Computed values

[DFT-PBEsol] MoIrO₄ in P2₁/c: D_calc = 8.915 g/cm3, nearest-neighbor distance averaged over all atoms = 1.971 Å, a-axis lattice constant = 5.546 Å, cell length b = 4.599 Å, unit cell dimension c = 5.540 Å, conventional unit-cell parameter β = 111.8 deg
[HSE06@PBE] Cd₂ZnS₂Se in Imm2, (100)-oriented surface, thickness t = 6.1 Å: computed direct band gap = 2.792 eV